Calculated properties

Within r²SCAN, a (11-20) slab of rhombohedral LiMoC2 (R-3m) (7.7 Å film) is found to have an average nearest-neighbour interatomic distance of 1.945 angstrom, a height difference between the highest and lowest nuclei in the film of 6.776 angstrom and a min. internuclear distance of 1.307 angstrom. Within GGA-PBEsol, the (110) surface of ScTaGaAl (Pmm2) (9.4 Å film) is found to have an average nearest-neighbour interatomic distance of 2.731 angstrom, a height difference between the highest and lowest nuclei in the film of 7.599 angstrom and a min. internuclear distance of 2.597 angstrom. A (0001) slab of rhombohedral B6P (R-3m) (7.9 Å film) was studied in GGA-PBE, where its average nearest-neighbour interatomic distance equals 1.730 angstrom, its height difference between the highest and lowest nuclei in the film equals 6.409 angstrom and its min. internuclear distance equals 1.591 angstrom. A (010) slab of monoclinic CaLa5 (C2/m) (3.8 Å film) was studied in GGA-PBE, where its average nearest-neighbour interatomic distance equals 3.475 angstrom, its height difference between the highest and lowest nuclei in the film equals 2.788 angstrom and its min. internuclear distance equals 3.256 angstrom. Within GGA-PBEsol, a (111) film of AuCu3 (about 11 Å thick, with Pd for the outermost Cu) is found to have an average nearest-neighbour interatomic distance of 2.606 angstrom, a thickness d from the bottommost to the topmost atom of 8.809 angstrom and a nearest-neighbor distance between a substituted site and the rest of the film of 2.625 angstrom. The (11-20) surface of SrZn2AsSb (P3m1) (6.5 Å film) was studied in GGA-PBEsol, where its average nearest-neighbour interatomic distance equals 2.637 angstrom, its height difference between the highest and lowest nuclei in the film equals 4.936 angstrom and its min. internuclear distance equals 2.452 angstrom. The (010) surface of 1T'-TaTe2 (C2/m) (7.2 Å film) was studied in GGA-PBEsol, where its average nearest-neighbour interatomic distance equals 2.640 angstrom, its height difference between the highest and lowest nuclei in the film equals 6.396 angstrom and its min. internuclear distance equals 2.582 angstrom. The (010) surface of MoGeSi (Fdd2) (11.0 Å film) was studied in r²SCAN, where its average nearest-neighbour interatomic distance equals 2.497 angstrom, its height difference between the highest and lowest nuclei in the film equals 9.220 angstrom and its min. internuclear distance equals 2.417 angstrom. The (001) surface of MnP-type PdSi (Pnma) (12.1 Å film) was studied in DFT-LDA, where its average nearest-neighbour interatomic distance equals 2.402 angstrom, its height difference between the highest and lowest nuclei in the film equals 10.86 angstrom and its min. internuclear distance equals 2.390 angstrom. A (001) slab of Ir (7.7 Å film) was studied in GGA-PBEsol, where its average nearest-neighbour interatomic distance equals 2.639 angstrom, its height difference between the highest and lowest nuclei in the film equals 5.590 angstrom and its min. internuclear distance equals 2.639 angstrom. Within PBE+D3(BJ), a sheet of tetragonal PtCdSb3 (I4mm) (3 layers) is found to have an average nearest-neighbour interatomic distance of 2.838 angstrom, a thickness d from the bottommost to the topmost atom of 22.08 angstrom and an average interlayer spacing of 8.194 angstrom. Within GGA-PBEsol, a (11-20) slab of rhombohedral RhPt (R-3m) (9.5 Å film) is found to have an average nearest-neighbour interatomic distance of 2.645 angstrom, a height difference between the highest and lowest nuclei in the film of 8.030 angstrom and a min. internuclear distance of 2.609 angstrom. The (100) surface of TiNbO4 (Imm2) (3.9 Å film) was studied in GGA-PBEsol, where its average nearest-neighbour interatomic distance equals 1.847 angstrom, its height difference between the highest and lowest nuclei in the film equals 2.357 angstrom and its min. internuclear distance equals 1.832 angstrom. Within r2SCAN+D3(BJ), a sheet of trigonal ordered HfS0.5Se1.5 (P-3m1) (2 layers) is found to have an average nearest-neighbour interatomic distance of 2.610 angstrom, a thickness d from the bottommost to the topmost atom of 9.324 angstrom and an average interlayer spacing of 6.170 angstrom. Within GGA-PBE, a (110) film of NiZn (about 8 Å thick, with Mn for the outermost Zn) is found to have an average nearest-neighbour interatomic distance of 2.494 angstrom, a thickness d from the bottommost to the topmost atom of 5.939 angstrom and a nearest-neighbor distance between a substituted site and the rest of the film of 2.534 angstrom. Within GGA-PBEsol, a (001) slab of monoclinic AgP2 (P2_1/c) (7.1 Å film) is found to have an average nearest-neighbour interatomic distance of 2.244 angstrom, a height difference between the highest and lowest nuclei in the film of 5.965 angstrom and a min. internuclear distance of 2.104 angstrom.